Crystal & Symmetry & Case & Method & Remark & Result \\
\hline
single gas-phase pair of neutral Ne and Cu atoms & - & lowest-energy state found, zero impact parameter, as a function of c.m. collision energy & scalar-relativistic Hartree-Fock & not checked against measurements & distance of closest approach (at 1000 eV) 0.4123 Å; distance of closest approach (at 3000 eV) 0.2699 Å \\
polar orthorhombic HfO2 (space group 29) with a cation-site Ti fraction of 6.25% & - & (001) thin film, in-plane biaxial strain -3%, one Hf30Ti2O64 quasirandom supercell, homogeneous ferroelectric switching along the polar/spacer layer-exchange path & r²SCAN & the same calculation in r2SCAN+rVV10 missed its lab check; real films switch at far lower fields & intrinsic coercive field from the path's steepest slope (forward) 21.4 MV/cm; intrinsic coercive field from the path's steepest slope (backward) 21.4 MV/cm \\
amorphous InGaZnO_x (In/Ga/Zn molar ratio 2/1/2) & - & O atom (bonded to 3 In; 2.97 Å from the defect) at an O vacancy holding one H (charge +1; as H on metal; the missing O was bonded to 3 In and 1 Ga; nearest metals Ga at 1.8 Å, In at 2.4 Å, In at 2.5 Å, In at 2.5 Å and Ga at 3.6 Å) & r²SCAN & such values missed their lab check; a learned potential made the glass & quadrupole coupling C_Q of ¹⁷O 5.42 MHz; field-gradient asymmetry η 0.86 \\
reaction Mo(N(CH3)2)4* → Mo(CH3NCH2)(N(CH3)2)3* + H* on Mo(110) precovered with 3.4 C2H5 per nm² & - & lateral cell area: 1.75 nm² & rev-vdW-DF2 & - & C-H distance in the transition state (breaking bond) 1.49 Å; magnitude of the transition state's imaginary frequency (rigid slab) 1039 cm-1; net Bader charge on the adsorbate in the transition state -1.00 e; zero-point correction to the forward barrier -0.15 eV \\
gas-phase reaction Mo(CO)5(PF3) → Mo(CO)5 + PF3 & - & - & a collision-limit estimate on r2SCAN-D4//PBE0-D3(BJ) & not checked against measurements & log10 of an upper bound on the high-pressure rate constant in s⁻¹ (200 °C) 0.9; log10 of an upper bound on the high-pressure rate constant in s⁻¹ (300 °C) 3.9; log10 of an upper bound on the high-pressure rate constant in s⁻¹ (400 °C) 5.9 \\
the gas-phase dissociative ionization e⁻ + AsOI → AsO + I⁺ + 2 e⁻ & - & - & ωB97M-V//ωB97X-D3(BJ) & not checked against measurements & thermochemical threshold energy at 0 K 12.38 eV \\
reaction SiH2SiH2* → 2 SiH2* on Si-terminated hexagonal MoSi2(10-11) & - & - & harmonic transition-state theory on r2SCAN+rVV10//rev-vdW-DF2 & the same calculation in rev-vdW-DF2 missed its lab check on barriers; the saddle has no imaginary mode on a rigid slab & log10 of the forward rate constant in s⁻¹ (200 °C) 7.3; log10 of the forward rate constant in s⁻¹ (300 °C) 8.4; log10 of the forward rate constant in s⁻¹ (400 °C) 9.1; log10 of the backward rate constant in s⁻¹ (300 °C, per site at unit coverages) 5.2 \\
Ir(110)/w-Al0.67Sc0.33N(0001)/Ir(110) capacitor in short circuit & - & thickness 8 cation layers, zigzag-chain ordering of the minority cation, fcc-Ir strained to the film's in-plane lattice, single domain, abrupt interfaces, P pointing from the first layer to the last & r2SCAN+rVV10 & not checked against measurements & mean cation Bader charge in cation plane 7 2.22 e; mean cation Bader charge in cation plane 8 2.16 e \\
dehydrated surface of amorphous SiO2 bearing strained, exposed Si centers and 1.4 free OH groups per square nanometer & - & reaction O-H* + SnCl4 → O-SnCl3* + HCl, 1.45 nm² supercell, gas pressure 10 Pa & transition-state theory on optB88-vdW//r2SCAN+rVV10 & r2SCAN+rVV10 missed its lab check on sticking probabilities; one patch of a glass that a learned potential made; the slab has a lower form; with estimated vibrations & log10 of the net rate per site in s⁻¹, ignoring competing reactions (150 °C) -1.3; log10 of the net rate per site in s⁻¹, ignoring competing reactions (250 °C) -1.1; log10 of the net rate per site in s⁻¹, ignoring competing reactions (350 °C) -0.9; log10 of the net rate per site in s⁻¹, ignoring competing reactions (450 °C) -0.7 \\
dissociation of CH3Br* into CH3* and Br* on the Si-terminated TiSi(210) surface (lattice parameters b < c < a) & - & - & optB88-vdW//rev-vdW-DF2 & the same calculation in rev-vdW-DF2 missed its lab check & activation barrier from the adsorbed reactant 0.73 eV; energy of the transition state relative to the gas-phase reactant -0.11 eV \\
ruthenium monosilicide (RuSi) & Pm-3m & off-stoichiometric, +0.2 at.% Si & RPBE + dilute-defect thermodynamics & the same calculation in r2SCAN missed its lab check on diffusion in compounds; may depend on the cell's size & effective activation energy at 300 °C of diffusion by the Si antisite-vacancy pair, formation plus migration 3.45 eV \\
Ti–N bond cleavage in Ti(OH)3-NH2 (a cluster model of an oxidized titanium nitride surface) by H3PO4 in aqueous solution & - & 3 additional explicit water molecules, 1 M etchant, pathway in which the metal first binds the incoming group & ωB97M-V/C-PCM//B3LYP-D4 & this method missed its lab check; the metal has fewer neighbors than in many solids, so may react far more easily than its film; the metal may hold too few waters; ωB97M-V's barriers on metals are below measured ones & Gibbs energy barrier at 25 °C (largest rise from the reactants or any minimum reached first) 39.9 kJ/mol; log10 of the Eyring rate per bond in s⁻¹ (25 °C, 1 mol/L of etchant) 5.8 \\
amorphous HfO2 with 6.7 OH per nm² & - & HfCl4 adsorbed on a full inhibitor layer of iodoethane (bound by EtI → C2H5* + I*; 1.7 per nm²), 1.19 nm² cell, gas at 10 Pa & transition-state theory on optB88-vdW//r2SCAN+rVV10 & not checked against measurements; one patch of a glass that a learned potential made; with estimated vibrations & log10 of the equilibrium fractional coverage by the intact molecule, ignoring reactions (250 °C) 0.0 \\
the gas-phase reaction InMe2I → InMe2 + I & - & - & ωB97M(2)//PBE0-D3(BJ) & not checked against measurements & bond dissociation enthalpy at 298 K 311.8 kJ/mol \\
short-circuited thin-film capacitor of (001)-oriented P4mm BaTiO3 contacted by the RuO2 planes of two SrRuO3(001) electrodes & - & 9 cation planes thick, ending in BaO, cubic perovskite SrRuO3 strained to fit the film, abrupt single-domain model, polarity named as it started, planes counted from the interface that the polarization points away from & r2SCAN+rVV10 & not checked against measurements; the film lost most of its polarization as it relaxed & out-of-plane polar cation-anion offset in cation plane 1 -0.03 Å; out-of-plane polar cation-anion offset in cation plane 2 0.01 Å; out-of-plane polar cation-anion offset in cation plane 3 0.01 Å; out-of-plane polar cation-anion offset in cation plane 4 0.01 Å; out-of-plane polar cation-anion offset in cation plane 5 0.01 Å; out-of-plane polar cation-anion offset in cation plane 6 0.01 Å \\
complex stacking fault on (1 1 1) with displacement vector 1/6[1 1 -2] in L12 Al3Li & - & - & r²SCAN & - & excess volume per area 0.02 Å; shortest Li-Li distance 2.86 Å; shortest Li-Al distance 2.80 Å; shortest Al-Al distance 2.80 Å \\
bare TiN(100) & - & ordered monolayer of the phosphonic acid C18H39O3P (R-PO(OH)2 → RPO3* + H2, R = octadecyl), 4.48 molecules per nm², 2 per cell & optB88-vdW on rev-vdW-DF2 geometries & not checked against measurements; noisy by about 0.05 eV & work function of the uncoated surface 3.19 eV \\
monoclinic ZrO2(-111), hydroxylated (4.5 bridging OH per nm²) & - & reaction O-H* + MoOF4 → O-MoOF3* + HF, 1.33 nm² supercell, gas pressure 10 Pa & transition-state theory on r2SCAN+rVV10 & not checked against measurements; other bonds change too & Arrhenius activation energy of desorption of the gaseous product (250 °C) 0.88 eV; log10 of the prefactor of desorption of the gaseous product in s⁻¹ (250 °C) 15.9; log10 of the rate constant of desorption of the gaseous product in s⁻¹ (250 °C) 7.4 \\
zinc-blende indium antimonide & - & As substituting for In & DD-RSH-CAM & an unsure finite-size correction; a charge may not be stable; a lower state may be missing; spin-orbit coupling matters here, and is left out; this method missed its lab check & transition level above valence band (+2/+1) 0.03 eV; transition level below conduction band (+2/+1) 0.41 eV \\
gas-phase reaction Sn(NH2)2(NMe2)2 → Sn(NH2)(NMe2)2 + NH2 & - & - & a collision-limit estimate on PBE0-D3(BJ) & not checked against measurements & log10 of an upper bound on the high-pressure rate constant in s⁻¹ (200 °C) -11.8; log10 of an upper bound on the high-pressure rate constant in s⁻¹ (300 °C) -6.5; log10 of an upper bound on the high-pressure rate constant in s⁻¹ (400 °C) -2.8 \\
single gas-phase pair of neutral P and Pd atoms & - & lowest electronic state found, relative to the separated-atom limit & scalar-relativistic MP2 & not checked against measurements & interaction energy (1.2 Å apart) 35.89 eV; interaction energy (1.3 Å apart) 21.26 eV; interaction energy (1.4 Å apart) 12.08 eV; interaction energy (1.5 Å apart) 6.083 eV; interaction energy (1.6 Å apart) 2.284 eV; interaction energy (1.8 Å apart) -1.289 eV \\
one He atom on free-standing graphene with a Stone-Wales defect & - & - & HSE06-D3(BJ) on r2SCAN+rVV10 geometries & r2SCAN+rVV10 missed its lab check on the few such cases measured & adsorption energy (in its physisorption well, negative if bound) -0.021 eV \\
CH2 adsorbed on bare TiSi2(001), Strukturbericht type C54 & - & molecular adsorbate, areal density 0.64 nm⁻² & r2SCAN+rVV10 & the thin slab distorts; the surface is metastable, as it has a lower form & shortest bond from adsorbate C to surface Ti 2.55 Å; shortest bond from adsorbate C to surface Si 1.94 Å; largest change in C-H bond length on adsorption 0.038 Å \\
CH2CHC(O)CHCCHC* dissociation to CHCHC(O)CHCCHC* + H* at the (0001) surface of ruthenium & - & - & optB88-vdW//rev-vdW-DF2 & not checked against measurements & reaction energy (each species adsorbed separately) -0.16 eV \\
clean (100) surface of Si0.5Ge0.5 with p(2×2) ordering of buckled dimers & - & reaction SiHCl3 → SiHCl2* + Cl*, slab cell with a surface area of 1.22 nm² & r2SCAN+rVV10 & one random arrangement of the alloy & length of the new Si-Ge bond in the product 2.36 Å; length of the new Cl-Si bond in the product 2.08 Å \\
GeSi3 & P-4m2 & I substituting for Ge, ordered alloy & DD-RSH-CAM & a charge may not be stable; this method missed its lab check & highest stable charge 2 e \\
the reaction C2H5* → C2H4* + H* on Si-terminated Mo3Si(110) & - & - & RPBE//rev-vdW-DF2 & - & activation barrier from the adsorbed reactant 1.35 eV \\
surface reaction SiF3N(CH3)2(a) → N(CH3)2(a) + SiF3(a) over Si-terminated PtSi(011) (axes b < a < c) & - & - & RPBE//rev-vdW-DF2 & - & energy of the transition state relative to the gas-phase reactant 0.72 eV \\
cation-deficient wurtzite Al0.75Sc0.25N with 2.08% of cation sites vacant to compensate Hf on 6.25% of cation sites & - & fully relaxed, single Al32Sc12Hf3N48 SQS, single domain & HSE06 & not checked against measurements & piezoelectric constant e33 2.77 C/m²; piezoelectric constant e31 -0.66 C/m²; piezoelectric constant e15 -0.20 C/m²; piezoelectric constant e31,f of a clamped film -2.30 C/m² \\
N on O's site in amorphous In-Ga oxide (In:Ga = 1:5) & - & at an O site originally bonded to Ga at 1.87 Å, Ga at 1.94 Å, In at 2.16 Å, Fermi level at the conduction band minimum, against ½N2 and ½O2 & HISS & a learned potential made the glass; not checked against measurements, and a related check on crystals missed; a single hole may be bound too weakly; one site in one model & formation energy (charge 0) 4.58 eV \\
tetragonal (P42/nmc) HfO2:La with La at a cation-site fraction of 12.5% and compensating V_O at an O-site fraction of 3.12% & - & epitaxially strained to the (111) plane of the polar phase at +2% biaxial strain, in its own lowest-energy orientation, single Hf28La4O62 SQS & r2SCAN+rVV10 & the tetragonal cell is distorted, and is tetragonal only on average & volume per cation site 34.81 Å³; mean in-plane stress (positive if tensile) 2.6 GPa \\
vacant O site in amorphous In–Ga–Zn oxide (In:Ga:Zn = 1:1:2) & - & mean over sites, Fermi level at the conduction band minimum, against ½O2 & r²SCAN & a learned potential made the glass; not checked against measurements; some of its traps are shallow in r2SCAN, and may ionise in a larger cell & formation energy (charge 0) 3.64 eV \\